amorphous phase of In-Ga-Zn-O with 10:1:1 cation stoichiometry, O atom (bonded to 2 In and 1 Ga; 3.88 Å from the defect) at interstitial H (charge +1; as a hydroxyl; nearest metals In at 2.5 Å, In at 2.6 Å, In at 2.6 Å, In at 2.7 Å and In at 3.2 Å) | DFT (r2SCAN) (remark: not checked against measurements; a learned potential made the glass; without the cell's charged background, about 0.2 eV higher per unit of positive charge; with the core hole its sign may differ) | initial-state O 1s binding energy relative to the average for oxygen in the defect-free film -0.27 eV | O 1s binding energy shift in the initial-state approximation, relative to the same atom without the defect 0.09 eV
cubic BN, interstitial tantalum atom, ground-state configuration along the migration path | hybrid DFT (HSE06) (remark: not checked against measurements) | V<sub>rel</sub> (q = +2, E<sub>F</sub> = VBM) 25.4 Å3 | trace of the relaxation volume tensor for q = +2, E<sub>F</sub> at the CBM 26.5 Å3
4H-SiC in P63mc, interstitial F, 4H polytype, charge +1, no free-carrier scattering, 1e20 defects/cm³, averaged over directions | HSE06 (partly with r²SCAN force constants) + T-matrix and Boltzmann transport (remark: the same calculation in r2SCAN missed its lab check on dopants that give free carriers; the defect's scattering is probably a little low; rough, as an atom is too loosely held to be harmonic) | phonon thermal conductivity k<sub>ph</sub> at 300 K for a Casimir length of 20 nm 27.9 W/m-K | phonon thermal conductivity k<sub>ph</sub> at 300 K for a Casimir length of 100 nm 66.7 W/m-K | phonon thermal conductivity k<sub>ph</sub> at 300 K for a Casimir length of 1000 nm 137 W/m-K
a shorted capacitor of tetragonal (P42/nmc) ZrO2 (100) between Pt(110) electrodes, 8 cation planes thick, clamped to the polar phase's lattice, pseudocubic indices, fourfold axis in the plane along the polar phase's long axis, fcc Pt strained to fit the film, abrupt single-domain model | TASK on r²SCAN+rVV10 geometries (remark: not checked against measurements; the electrode is strained by up to 5.3%; an electrode reconstructed) | abs(E<sub>z</sub>) in the film 0.4 MV/cm
the aqueous cleavage of the Si-Si bond of Si(OH)-Si at a corner of a ten-atom cage cut from silicon and capped with H, as on a (111) face (a cluster model of silicon) by OH⁻ with N(CH3)4⁺, 3 further explicit waters, etchant at 1 mol/L, its parts already together, direct path with no adduct | r²SCAN-D4/SMD//B3LYP-D4 (remark: this method missed its lab check) | complexation free energy at 25 °C (reactant complex minus separated reactants) -27.2 kJ/mol | ΔG‡ relative to separated reactants at 25 °C (TS1: Si–O forming, Si–Si breaking, H transfer) 40.6 kJ/mol | ΔG(INT) relative to isolated reactants (bond cleaved, new group on central atom, T = 25 °C) 1.6 kJ/mol | free energy of the hydrogen-transfer transition state TS2 with respect to the isolated reactants at 25 °C 4.1 kJ/mol | Gibbs free energy of the product complex relative to the separated reactants at 25 °C -85.1 kJ/mol
zinc-blende Si<sub>0.5</sub>Ge<sub>0.5</sub> in F-43m, interstitial cobalt atom, an ordered alloy, charge 0, spin 3/2, about Td symmetry, nucleus: Ge with 4 Si at 2.40 to 2.41 Å, 4.86 Å from the atom with the most spin, mean of 4 alike | DD-PBE0 on HSE06 geometries | spin density integrated over the atom's Voronoi cell 0.016 electrons
first intermediate (INT1) of the SiF<sub>3</sub>-OSiH<sub>3</sub> + HF<sub>2</sub>⁻ reaction in water (Si–O bond cleavage, cluster model of SiO<sub>2</sub>), 2 further explicit waters, etchant at 1 mol/L, associative path; at this point: adduct | B3LYP-D4/C-PCM | Si–O distance to the leaving group 1.663 Å
orthorhombic antipolar Hf<sub>0.5</sub>Zr<sub>0.5</sub>O<sub>2</sub> (space group No. 61, Pbca) containing terbium on 6.25% of its cation sites and charge-balancing oxygen vacancies on 1.56% of its O sites, fully relaxed, single Hf<sub>15</sub>Zr<sub>15</sub>Tb<sub>2</sub>O<sub>63</sub> SQS | DFT (PBEsol) (remark: not checked against measurements; 4f levels left out) | calculated bandgap energy (counting any defect levels) 3.51 eV
SiH<sub>3</sub>CH<sub>3</sub>(ads) → SiH<sub>2</sub>CH<sub>3</sub>(ads) + H(ads) on iPr-amd-precovered (1.3 nm⁻²) Ni/Si-terminated NiSi(111), 1.54 nm² cell, iPr-amd: N,N'-diisopropylacetamidinate | RPBE//rev-vdW-DF2 (remark: only an estimate, as no saddle converged; the clean surface's cell may differ in width) | transition-state energy relative to that on the clean surface, both referenced to the gas phase 0.61 eV
bare p(2x2) Si(100) slab with buckled Si–Si dimers, band of the rock of CH3 bonded to N (the highest in wavenumber of 3 such; 3 modes per cell) at the reacting site after the step HfCp(NMe2)3 → Hf(C5H5)(NMe2)2* + NMe2*, 1.2 nm² supercell | r²SCAN+rVV10 (remark: the product may have lower forms) | ν̃_harm of the band's lowest-wavenumber component 1233 cm⁻¹ | harmonic frequency ω of the band's highest-frequency mode 1265 cm⁻¹ | vibrational wavenumber (harmonic, probing field normal to the surface) 1263 cm⁻¹ | harmonic wavenumber ν̃ probed by an in-plane electric field 1242 cm⁻¹
lithium tantalum oxide LiTaO<sub>3</sub> in R3c, LiNbO<sub>3</sub> prototype, isotropic in-plane tensile strain in (0001), out-of-plane dimension relaxed | HSE06 on r²SCAN geometries (remark: not checked against measurements; the structure may change to another form before the highest stress; the functionals may not fail in the same way; in r2SCAN an instability sets in before the peak) | estimated ideal biaxial strength σ<sub>max</sub> at ε<sub>peak</sub>(r2SCAN) 27.0 GPa
single Ca atom on suspended 1H-MoS<sub>2</sub> monolayer with a 21.8° 5-7 tilt grain boundary having Mo-Mo bonds | rev-vdW-DF2 on r²SCAN+rVV10 geometries (remark: not checked against measurements; the saddle is unconfirmed) | cross-layer diffusion barrier starting at the landing site 5.14 eV
amorphous phase of In-Ga-Zn-O with 2:1:3 cation stoichiometry, O atom (bonded to 3 In and 1 Zn; 3.14 Å from the defect) at an O vacancy (charge 0; the missing O was bonded to 3 In; nearest metals In at 1.9 Å, In at 2.0 Å, In at 2.6 Å, Ga at 2.7 Å and Ga at 3.2 Å) | DFT (r2SCAN) (remark: not checked against measurements; a learned potential made the glass; with the core hole its sign may differ) | initial-state O 1s binding energy relative to the average for oxygen in the defect-free film 0.01 eV | O 1s binding energy shift in the initial-state approximation, relative to the same atom without the defect -0.03 eV
carbon substituted for silicon near the interface of SiO<sub>2</sub> with the (11-20) face of 4H-SiC, d = 0.6 Å from interface 2 into a-SiO<sub>2</sub>, first shell 1 C / 3 O | HISS (remark: one site in one model; the same calculation in HSE06 missed its lab check) | effective U for charge state +1 -0.04 eV
second transition structure along the aqueous pathway for H<sub>3</sub>O⁺-assisted Si–O scission by HF in SiO<sub>2</sub> modeled as a Si(OH)<sub>3</sub>-OSi(OSiH<sub>3</sub>)<sub>3</sub> cluster, 3 further explicit waters, etchant at 1 mol/L, its parts already together, associative path; at this point: H transfer | ωB97M-V/SMD//B3LYP-D4 | Si–O(leaving group) Wiberg bond index 0.42 | IAO net charge q(Si) of the central atom 1.93 e | IAO-derived partial atomic charge on the O being displaced -0.91 e
indium gallium zinc oxide InGaZnO<sub>4</sub> in P2/m, zinc-site lithium paired with an interstitial fluorine atom, ordered cation arrangement, net magnetization 4 μB (q = +2), 3 μB (q = +1) | HISS (remark: the same atoms are lower as another defect; such values missed their lab check) | effective phonon energy ħΩ in charge state +2, along the +2/+1 configuration coordinate 24 meV | reorganisation energy λ for q = +1, starting at the q = +2 equilibrium geometry 1.61 eV | mean number of phonons emitted (Huang–Rhys factor) on relaxing in charge state +1 from the charge +2 geometry 49 | effective phonon energy ħΩ in charge state +1, along the +2/+1 configuration coordinate 30 meV | full width at half maximum of the emission band at 0 K for electron capture at charge +2 0.50 eV